Computed values

| formula | symmetry | theory | electronic permittivity by r2SCAN |
|---|---|---|---|
| MgCd<sub>2</sub>S<sub>3</sub> (magnesium cadmium sulfide) | #36 | DFT-r2SCAN | 4.75 |